Within PBEsol ΔSCF on r2SCAN+rVV10 geometries, a Br atom (bonded to Hf, and to 2 Cu of the surface; one of 2 alike) of intact adsorbed HfBr4 on pristine copper (111) substrate (adsorbed at a surface density of 1.14 × 10¹⁴ per cm²) (remark: its lab check passed, but had no case like this) is found to have a Br 3d5/2 core-electron binding energy (CEBE) from E_F on a scale anchored to one measured line of 69.05 eV.
the aqueous cleavage of the Si-O bond of Si(OH)3-OCH3 (a cluster model of deposited SiO2) by HF (associative attack at 1 molar etchant, with 3 more water molecules included explicitly) was studied in ωB97M-V/SMD//B3LYP-D4 (remark: this method missed its lab check), where its reactant-complex free energy at 25 °C, referenced to the free reactants equals 15.9 kJ/mol, its Gibbs free energy of the first transition state (Si-F bond formation) relative to the separated reactants at 25 °C equals 63.5 kJ/mol, its G(first intermediate, adduct) − G(separated reactants) at 25 °C equals 37.4 kJ/mol, its ΔG‡ of TS2 (2 H transfers) measured from the separated reactants at 25 °C equals 44.2 kJ/mol, its ΔG(IM2) relative to isolated reactants (adduct, T = 25 °C) equals 16.6 kJ/mol and its G_rel of the 3rd TS (Si-O bond-breaking step, T = 25 °C, zero at isolated reactants) equals 19.3 kJ/mol.
Within DFT-HSE06, H at an interstitial site in amorphous In-Ga-Zn oxide (In:Ga:Zn = 5:1:6 at. ratio) (162-atom model no. 4, E_F = E_CBM, chemical potential from ½H₂) (remark: a learned potential made the glass; the activation energy is too high, to judge by measurements) is found to have an E_f + E_m (lowest formation energy, long-range migration barrier), q = +1 of 0.07 eV.
the gas-phase abstraction pathway from IrCl₃ + CH₃ to IrCl₂ + CH₃Cl was studied in CCSD(T)//ωB97X-D3(BJ) (remark: the same calculation in ωB97M-V missed its lab check on activation energies; strong spin-orbit coupling is left out; its basis overbinds saddles with such heavy atoms, so the barrier is probably too low), where its quartet-path enthalpy barrier at 298 K measured from the separated reactants equals 9.1 kJ/mol.
the gas-phase dissociation ZrCp(OH) → Zr(OH) + Cp was studied in CCSD(T)//ωB97X-D3(BJ) (remark: not checked against measurements), where its D_0 equals 4.54 eV.
Within rev-vdW-DF2 on r2SCAN+rVV10 geometries, the reaction Si-Si + HF → Si-F + H-Si of one molecule with one Si-Si bond in SiOₓ glass (x = 1.5, simulated as Si₄₄O₆₆) (at the bond with the most stable TS found) (remark: barely checked against measurements; the glass is a bond-switching model; probably about 0.2 eV too low, to judge by coupled cluster on molecules) is found to have an activation energy relative to the molecule's lowest-energy state next to the bond of 0.92 eV.
Within LAK + Landauer transport, the H atom occupying a grain-boundary interstice in hcp Ru, asymmetric 70° boundary, (10 -6 -4 1)/(8 -6 -2 -9) (site ranked 80 of 112 by stability with a machine-learned interatomic potential (1 = most stable), 0.99 solute atoms/nm²) (remark: the same calculation in r2SCAN missed its lab check on pure metals' clean boundaries) is found to have a solute-induced increase in specific grain boundary resistance of 0.095 fΩ m², a RA product of 0.860 fΩ m², an average probability that an electron coming from the (10 -6 -4 1) grain is reflected of 54.9 %, an average probability that an electron coming from the (8 -6 -2 -9) grain is reflected of 60.3 % and a conductance per area from the Landauer formula of 0.6697 ×10¹⁵ S/m².
the gas-phase reaction AsH2(iBu) → AsH + isobutane was studied in PBE0-D3(BJ) (remark: not checked against measurements), where its reaction enthalpy at 298 K equals 124.1 kJ/mol and its entropy change of the reaction at 298 K and 1 bar equals 136 J/(mol K).
A Br-on-S substitution (Br_S) in 2H-tungsten disulfide was studied in DFT-HSE06 (remark: this method missed its lab check on levels), where its emission linewidth at 300 K for hole capture by the 0 charge state equals 0.29 eV.
Within HSE06 on r2SCAN+rVV10 geometries, wurtzite AlN with Ga on 83.3% of the cation sites (stress-free, one quasi-random Ga40Al8N48 cell, uniform polarization reversal through the layered hexagonal structure) (remark: not checked against measurements) is found to have a ferroelectric switching barrier of 462.9 meV per formula unit.
Within r2SCAN on r2SCAN+rVV10 geometries, a surface O atom (bonded to Zn and Ga, and to C of the adsorbate; 0.5 Å below the adsorbate-free surface's top heavy atom) beside intact adsorbed CO2 on amorphous InGaZnO₄ with 6.9 OH groups/nm² (adsorbed at a surface density of 0.86 × 10¹⁴ per cm²) (remark: one small patch, and a learned potential made the glass; the surface is metastable, as it has a lower form; at best metastable, as a reacted form is lower; a bond of the surface opens) is found to have a Q_Bader of O (ground state) of -1.24 e and a Bader charge on O in the core-hole state, including the charge of the hole of -0.74 e.
Within ωB97M-V/SMD//B3LYP-D4 with 12 explicit outer waters, the dication [Co(C₂H₃N₃)(H₂O)₅]²⁺ in water (octahedral, quartet, ligand bound by 1 ring N, protonated at ring N; ligand, in any protonation state: 1,2,3-triazole) is found to have a net intrinsic atomic orbital charge of the outer-sphere water molecules of 0.47 e.
the coincidence interface of Ru(0001) with Al-terminated α-Al2O3(0001) (3:1 supercell match, relative rotation 30°, with the strain (-1.6% and -1.6%) applied to Al₂O₃) was studied in DFT-r2SCAN (remark: this method missed its lab check; an idealized interface), where its thermodynamic work of adhesion equals 1.55 J m⁻².
A (101)-oriented surface of nickel monosilicide (Pnma, no. 62) (outer planes as cut: Si/Si/Si/Ni at depths of 0.0/0.7/1.4/1.5 Å, axes: 5.2 × 3.4 × 5.6 Å) was studied in RPBE//rev-vdW-DF2 (remark: not checked against measurements), where its electron work function equals 4.84 eV. In experiments on NiSi (Pnma), the work function is 4.82 eV.
Within rev-vdW-DF2, *Al(CH₃)₂Cl + *TaF₅ → *Al(CH₃)₂ClF + *TaF₄ on Al-terminated Al₃Ta(110) (remark: further bonds break past the saddle) is found to have a TS Ta···F distance (bond cleavage) of 2.77 angstrom, a length of the forming Al-F bond in the transition state of 2.34 angstrom, a magnitude of the imaginary vibrational wavenumber at the saddle point, slab kept rigid of 139 1/cm, a net QTAIM charge on the adsorbate in the transition state of -3.01 e and a ZPE difference between transition state and initial state of -0.01 eV.
the second transition state in the aqueous cleavage of the Si-C bond of Si(OH)3-CH2SiH3 (a cluster model of SiC or SiCO) by acid hydrolysis with H3O⁺ (3 further explicit waters, etchant at 1 mol/L, dissociative path; at this point: Si-C breaks and H transfer) was studied in B3LYP-D4/C-PCM, where its distance between the central Si and the leaving C equals 2.385 angstrom and its magnitude of the imaginary frequency ν‡ equals 485 1/cm.